First-principles data

When subsurface interstitial N under the Si-terminated tetragonal WSi2(112) surface (1.2 N atoms/nm², most stable site 2.15 to 4.3 Å deep) is calculated with r²SCAN+rVV10 on rescaled rev-vdW-DF2 geometries (remark: the same calculation in rev-vdW-DF2 missed its lab check on pure metals), the N absorption energy E$_{abs}$ referenced to gas-phase NH$_{3}$ − 3/2 H$_{2}$ (negative values are exothermic) is 3.03 eV and the energy with respect to surface-adsorbed N is 3.10 eV.

When LuRh$_{3}$B$_{2}$ [P6/mmm] is calculated with RPBE (remark: not checked against measurements), the ballistic conductance per unit area across the (0001) plane is 0.960 ×10¹⁵ S/m², the ballistic conductance per unit area across the (10$\bar{1}$0) plane is 0.308 ×10¹⁵ S/m², the ballistic conductance per unit area across the (11$\bar{2}$0) plane is 0.313 ×10¹⁵ S/m², the ballistic conductance per unit area across the (10$\bar{1}$1) plane is 0.817 ×10¹⁵ S/m² and the average Sharvin conductance per unit area over all plane orientations is 0.581 ×10¹⁵ S/m².